* ZrO2 (Pca2₁) doped with Ce at 18.8% of the cation sublattice, zero stress, single Zr26Ce6O64 SQS, single domain, axis 1 ∥ long axis, axis 3 ∥ P (fluorite reference): r2SCAN+rVV10 (remark: not checked against measurements) stiffness tensor element c44 77 GPa, stiffness tensor element c55 70 GPa, stiffness tensor element c66 100 GPa
* HfO2 (polar orthorhombic Pca2₁) doped with Al on 6.25% of the cation sublattice and charge-balanced by vacancies on 1.56% of O sites, (001) film under -2% biaxial strain, one quasirandom Hf30Al2O63 supercell, lowest of the unconstrained polarization-reversal paths found, 32 f.u. reversed: DFT (PBEsol) (remark: not checked against measurements; the path passes a structure below both polar states) energy barrier for polarization reversal 34.4 meV per formula unit
* ordered Hf0.5Zr0.5O2 (space group Pc, no. 7), complex of fluorine replacing oxygen and a hafnium vacancy defect, ferroelectric orthorhombic phase with alternating (001) planes of Hf and Zr, q = -3, at the O site neighboring 2 Hf at 2.04–2.13 Å and 1 Zr at 2.17 Å: DFT (r2SCAN) net Bader charge of one oxygen atom located 2.3 Å from the centre of the defect -1.24 e, net Bader charge of one oxygen atom located 2.6 Å from the centre of the defect -1.26 e, q_Bader(O) averaged over 2 atoms 2.8 Å from the defect center -1.25 e, net Bader charge of one zirconium atom located 2.9 Å from the centre of the defect 2.67 e, net Bader charge of one oxygen atom located 2.9 Å from the centre of the defect -1.32 e, net Bader charge of one hafnium atom located 2.9 Å from the centre of the defect 2.66 e
* gas-phase DI process e⁻ + CoF2(NH2) → 2e⁻ + CoF2⁺ + NH2: B2GP-PLYP-D3(BJ)//ωB97X-D3(BJ) (remark: not checked against measurements) thermodynamic threshold energy at 0 K 12.73 eV
* TaH2 (space group Fm-3m): r2SCAN + Boltzmann transport with electron-phonon scattering (remark: this method missed its lab check on Hall coefficients for a constant mean free path) ordinary low-field Hall coefficient RH at 295 K (negative for electrons) -2.45 ×10⁻¹⁰ m³/C, phonon-limited Hall mobility μH at 295 K 12 cm²/Vs
* SiH2(CH2CH3)(N(CH3)2) + AlH(C2H5)2 product channel of the gas-phase SiH3N(CH3)2 + Al(C2H5)3 reaction: transition-state theory with Eckart tunneling on ωB97M-V//ωB97X-D3(BJ) (remark: not checked against measurements) log10 of the per-collision reaction probability at 100 °C in the high-pressure limit -14.2, log10 of the per-collision reaction probability at 200 °C in the high-pressure limit -12.8, log10 of the per-collision reaction probability at 300 °C in the high-pressure limit -11.8, log10 of the per-collision reaction probability at 400 °C in the high-pressure limit -11.1
* zinc-blende AlAs (space group F-43m, no. 216), argon at an interstitial site, atoms exchanged with reservoirs of the pure elements: hybrid DFT (HSE06) (remark: a lower state may be missing; not checked against measurements) formation energy with the Fermi level at midgap 4.68 eV, most stable charge state with the Fermi level at midgap 0.00 e, formation energy in the 0 charge state with the Fermi level at the valence band maximum 4.68 eV
* SiMe3(NHSiMe3) adsorbed on Si(100)-(2×1), with one H on each dimer atom, coverage 0.85 per nm², intact: rev-vdW-DF2//r2SCAN+rVV10 (remark: not checked against measurements) binding energy to the surface (negative if bound) -0.49 eV
* 3C-CSi, ruthenium replacing silicon: DFT (r2SCAN) (remark: the spin is unsure) number of unpaired electrons per defect of charge +2 2, number of unpaired electrons per defect of charge +1 1, number of unpaired electrons per defect of charge 0 0.0, Ru site-projected magnetic moment inside the PAW augmentation sphere, defect charge +2 1.20 μ_B, Ru site-projected magnetic moment inside the PAW augmentation sphere, defect charge +1 0.69 μ_B
* AlN (space group P63mc, no. 186), ordered alloy with Mn substituting for 1 of 8 Al atoms, wurtzite, charge-neutral Al7MnN8 supercell, space group P3m1, (10-10)[-12-10] shear, other stress components relaxed: DFT (r2SCAN) interatomic distance of the most elongated Mn-N neighbor pair at 17.5% applied shear strain 2.073 Å, interatomic distance of the most elongated Mn-N neighbor pair at 21% applied shear strain 2.114 Å, interatomic distance of the most elongated Mn-N neighbor pair at 21.9% applied shear strain 2.127 Å, interatomic distance of the most elongated Mn-N neighbor pair at 22.8% applied shear strain 2.151 Å, interatomic distance of the most elongated Mn-N neighbor pair at 24.5% applied shear strain 2.233 Å
* dipolar dissociation (DD) channel e⁻ + FeOF → O⁻ + [FeF]⁺ + e⁻ (gas phase): PBE0-D3(BJ)//ωB97X-D3(BJ) (remark: not checked against measurements; a ground state's spin is unsure) thermodynamic threshold energy at 0 K 11.16 eV
* Cu (space group Fm-3m), cleavage through a sheet of Sn on Cu sites in the (100) plane, 3.92 Sn per nm² or 1 per 4 primitive cells of the plane, neutral cell, cut between atomic planes 1.79 Å apart: RPBE on rescaled r2SCAN geometries (remark: not checked against measurements) relaxed work of separation W_sep (both surfaces combined) 1.789 J/m²
* amorphous In-Ga-Zn oxide (In:Ga:Zn = 10:1:1), O atom (neighbours Ga at 1.85 Å (which has 5 O), In at 2.13 Å (5 O), In at 2.20 Å (5 O), In at 2.21 Å (6 O); 2.43 Å from the defect) at interstitial H (charge -1; as H on metal; nearest metals In at 2.0 Å, In at 2.0 Å, In at 2.5 Å, In at 3.0 Å and Zn at 3.1 Å): LAK ΔSCF on r2SCAN geometries (remark: not checked against measurements; a learned potential made the glass; usually not the lowest form at this charge; without the cell's charged background, about 0.2 eV higher per unit of positive charge) EB(O 1s) − ⟨EB(O 1s, defect-free film)⟩ -0.08 eV
* interstitial H atom near the interface of a SiO2 layer on Si(110), 0.2 Å on the Si side of interface 1, coordinated by 1 Si at charge +1 and by 1 Si at charge -1: HISS (remark: one site in one model; its depth differs with its charge; the same calculation in HSE06 missed its lab check) trap energy ET − EV for the +1/-1 transition, referenced to the Si valence band 1.28 eV
* tetragonal P42/nmc Hf0.5Zr0.5O2, in-plane lattice fixed to the polar phase's (111) plane at +1% biaxial strain, most stable orientation of this phase, one Hf16Zr16O64 special quasirandom structure: r2SCAN+rVV10 (remark: not checked against measurements) mean high-frequency relative permittivity 4.92
* SrF2 (111), reaction SrH* + F* + H2(g) → SrH2* + HF(g) at a top Sr atom (originally bonded to 7 F), cell area 1.29 nm²: rev-vdW-DF2//r2SCAN+rVV10 (remark: not checked against measurements) reaction energy of the ligand uptake step 2.46 eV
* gaseous HfCpMe, name: (cyclopentadienyl)(methyl)hafnium: ωB97M-V//ωB97X-D3(BJ) (remark: spin-contaminated) triplet energy relative to the singlet (without ZPE) 0.27 eV
* free-standing ZrO2 slab (parent phase: polar orthorhombic Pca21, orientation: (011), cation layers: 6), polar axis: c, cell area: 38 Å², adsorbed H2O: 3 per face, H⁺ moved from positive to negative face: 1: r2SCAN on r2SCAN+rVV10 geometries (remark: not checked against measurements) surface formation energy (mean of both faces, relative to the crystal and free H2O at 0 K) -0.1 J/m², formation energy relative to monoclinic P21/c bulk and gas-phase H2O at 0 K -0.5 meV per cation, E(parent bulk) − E(monoclinic P21/c bulk) 50.0 meV per cation
* Ru(0001), with a quarter layer of O in hcp hollows (2×2), F atom (bonded to W; one of 4 alike) of intact adsorbed WF6, coverage 0.99 per nm²: r2SCAN ΔSCF on r2SCAN+rVV10 geometries (remark: not checked against measurements; partly dissociated, with a bond stretched by over 18%; a bond of the surface opens) chemical shift of the fluorine 1s binding energy relative to fluorine bonded to tungsten in WF6 vapour, corrected by adding the work function of the adsorbate-free surface -4.62 eV, initial-state component of the F 1s binding energy shift with respect to F bound to W in gaseous WF6, vacuum-referenced by adding the adsorbate-free surface's work function -2.56 eV, final-state contribution to the F 1s core-level shift relative to F bonded to W in gas-phase WF6, with the work function of the adsorbate-free surface added -2.06 eV
* a Si dangling bond (backed by two N and one O) near the interface of Si4O5N2 on Si(001), 4.1 Å into the amorphous Si4O5N2 from interface 1, total charge 0, reaction: Si-Cl + H2O → Si-OH + HCl: HISS (remark: one path at one site in one model; an end point may not be fully relaxed; not checked against measurements) relative energy of the transition structure (zero: neutral passivated defect alone + gaseous H2O) 0.73 eV, energy of the reaction end point, taking the isolated charge-neutral passivated site plus H2O(g) as zero -0.11 eV
* BeTe (space group F-43m, no. 216), 1/2[1-10](111) slip, glide-set plane: LDA on r2SCAN geometries (remark: not checked against measurements) unstable stacking-fault energy, also relaxed sideways 962 mJ/m²
* ZnEt2 adsorbed on β-Si3N4(0001) with 6.0 OH and 6.0 NH per nm², adsorbed as the whole molecule, 0.67 per square nanometre: r2SCAN+rVV10 (remark: the surface is metastable, as it has a lower form) q_ads (Bader, net) 0.02 e, change in vacuum level on adsorption -0.34 eV
* SiI2* → SiI* + I* on the Si-terminated CoSi2(111) surface: RPBE//rev-vdW-DF2 Ea from the adsorbed reactant 0.26 eV, transition-state energy relative to the gas-phase reactant -1.36 eV
* melt-quenched amorphous InGaZnO4 (quench rate 270 K/ps), In atom (bonded to 6 O; 3.35 Å from the defect) at an O vacancy (charge +2; the missing O was bonded to 1 In and 2 Ga; nearest metals Ga at 1.6 Å, Ga at 2.1 Å, In at 2.3 Å, In at 3.3 Å and Zn at 3.6 Å): LAK on r2SCAN geometries (remark: such values missed their lab check, which had only other elements; a learned potential made the glass; includes a lasting rearrangement of the glass) quadrupole coupling constant C_Q of ¹¹⁵In 176 MHz
* CsCl-type MgRh, crystal structure from r2SCAN: DFT (r2SCAN) ballistic conductance per unit area across the (001) plane 0.956 ×10¹⁵ S/m², ballistic conductance per unit area across the (110) plane 0.967 ×10¹⁵ S/m², ballistic conductance per unit area across the (111) plane 1.00 ×10¹⁵ S/m²
* gas-phase reaction Fe(guan)3 → Fe(guan)2 + guan, guan: N,N'-diisopropyl-2-dimethylamidoguanidinato: PBE0-D3(BJ) (remark: not checked against measurements; a ground state's spin is unsure) DH_298 (bond dissociation enthalpy) 158.9 kJ/mol, ΔS of reaction at T = 298 K and p = 1 bar 267 J/(mol K)
* Si-doped monoclinic ZrO2 (P21/c) with 6.25% of cation sites substituted, in-plane lattice fixed to the polar phase's (001) plane at +1% biaxial strain, most stable orientation of this phase, one Zr30Si2O64 special quasirandom structure: r2SCAN+rVV10 (remark: not checked against measurements) shortest axis of the pseudocubic unit cell 5.099 Å, intermediate axis length of the pseudocubic unit cell 5.192 Å, longest pseudocubic axis 5.359 Å
* first transition state in the aqueous oxidation of the Si-Si bond of SiH2(SiH3)-SiH3 (a cluster model of silicon) by H2O2 with F⁻, 3 further explicit waters, etchant at 1 mol/L, its parts already together, multistep oxidation; at this point: Si-O forms and 2 H transfers: ωB97M-V/SMD//B3LYP-D4 Si–Si(leaving group) Wiberg bond index 0.97, IAO partial charge of the central Si 0.17 e, IAO charge q(Si) of the leaving atom 0.47 e
* CH3CH(CH3)NCHCHNC(CH2)CH3 adsorbed on the Al/Co-terminated CoAl(110) surface: RPBE//rev-vdW-DF2 (remark: the same calculation in rev-vdW-DF2 missed its lab check on binding energies) harmonic ΔG_ads at 200 °C, 10 Pa 0.24 eV, harmonic ΔG_ads at 300 °C, 10 Pa 0.59 eV, harmonic ΔG_ads at 400 °C, 10 Pa 0.94 eV
* gas-phase reaction between WO2Cl2 and CH3OH yielding the addition product WO(CH3O)(OH)Cl2: ωB97X-D3(BJ) first reactant's Hirshfeld charge on tungsten 0.78 e, r(H-O) for the reacting bond of reactant 2 0.96 Å, Mayer bond order in reactant 2 of the H–O bond involved in the reaction 0.98
* gas-phase reaction TiF4(NHMe2) → TiF4 + HNMe2: r2SCAN-D4//PBE0-D3(BJ) (remark: not checked against measurements) DH_298 (bond dissociation enthalpy) 92.4 kJ/mol
* the gas-phase reaction Mo(N(CH3)2)4 + HOSiH2OSiH2OH → Mo(OSiH2OSiH2OH)(N(CH3)2)3 + HN(CH3)2, second reactant: a molecular model of a pair of neighbouring silanols; surface modeled: silica: r2SCAN-D4//ωB97X-D3(BJ) (remark: not checked against measurements) molar reaction enthalpy ΔrH at T = 298 K -57.3 kJ/mol